Computed values

r2SCAN predicts that Y2Fe6Co6P7 in P-6 has a resistivity times mean free path along worst axis of 117 ×10⁻¹⁶ Ω m² and a spin polarisation of current of 16 %.
r2SCAN+rVV10 predicts that Tl₂Mn₂TiTe₆ in C2/m has a resistivity times mean free path along worst axis of 54.1 ×10⁻¹⁶ Ω m² and a spin polarisation of current of 74 %.
r2SCAN+rVV10 predicts that Cs₃Y₂ThS₆ in C2/m has a resistivity times mean free path along worst axis of 52.8 ×10⁻¹⁶ Ω m².
r2SCAN predicts that Mn6Ga5Al in Cmmm has a resistivity times mean free path along worst axis of 28.7 ×10⁻¹⁶ Ω m².
r2SCAN predicts that Ta₂Ru₅SnB₂ in P4/mbm has a resistivity times mean free path along worst axis of 72.3 ×10⁻¹⁶ Ω m².
r2SCAN predicts that MgPdPtAu in Pmmm has a resistivity times mean free path along worst axis of 10.6 ×10⁻¹⁶ Ω m².
r2SCAN gives ScHf₃N₂ in P-3m1 a resistivity times mean free path along worst axis of 16.5 ×10⁻¹⁶ Ω m².
r2SCAN predicts that Ca₄AgAl in P4/mmm has a resistivity times mean free path along worst axis of 16.3 ×10⁻¹⁶ Ω m².
r2SCAN gives ScAgGaSn in Pmmm a resistivity times mean free path along worst axis of 14.7 ×10⁻¹⁶ Ω m².
r2SCAN gives L10 PdCd a resistivity times mean free path along worst axis of 14.6 ×10⁻¹⁶ Ω m².
r2SCAN+rVV10 predicts that Y₆Se₅ in C2/m has a resistivity times mean free path along worst axis of 29.9 ×10⁻¹⁶ Ω m².
r2SCAN gives Rh₂Pd₄Pt₅ in C2/m a resistivity times mean free path along worst axis of 10.1 ×10⁻¹⁶ Ω m² and a spin polarisation of current of 21 %.
r2SCAN predicts that LiPd3Al in Cmcm has a resistivity times mean free path along worst axis of 13.0 ×10⁻¹⁶ Ω m².
r2SCAN predicts that Y2Zn5In in Cmcm has a resistivity times mean free path along worst axis of 32.8 ×10⁻¹⁶ Ω m².
r2SCAN gives Ti₂Pd₃Zn in P4mm a resistivity times mean free path along worst axis of 30.9 ×10⁻¹⁶ Ω m².
r2SCAN gives NbCoRhIr in Pmmm a resistivity times mean free path along worst axis of 19.2 ×10⁻¹⁶ Ω m².
r2SCAN predicts that Y₂TiIr₄Ge₃ in P-4m2 has a resistivity times mean free path along worst axis of 46.5 ×10⁻¹⁶ Ω m².
r2SCAN predicts that Sr₂PtInO₆ in P2₁/c has a resistivity times mean free path along worst axis of 64.5 ×10⁻¹⁶ Ω m² and a spin polarisation of current of -91 %.
r2SCAN gives Ti₂RuCu in P4/mmm a resistivity times mean free path along worst axis of 10.1 ×10⁻¹⁶ Ω m².
r2SCAN gives Sr₂Rh₄Sn₃Bi in P-4m2 a resistivity times mean free path along worst axis of 56.6 ×10⁻¹⁶ Ω m².
r2SCAN gives Ca₄Al₅ in P6₃/mmc a resistivity times mean free path along worst axis of 27.7 ×10⁻¹⁶ Ω m².
r2SCAN gives Sr₂Ga₇Ge in P-4m2 a resistivity times mean free path along worst axis of 87.2 ×10⁻¹⁶ Ω m².
r2SCAN+rVV10 predicts that Ba₂Eu₂Sb₂O in I4/mmm has a resistivity times mean free path along worst axis of 643 ×10⁻¹⁶ Ω m² and a spin polarisation of current of -54 %.
r2SCAN gives BaGa₃ in P6₃/mmc a resistivity times mean free path along worst axis of 33.0 ×10⁻¹⁶ Ω m².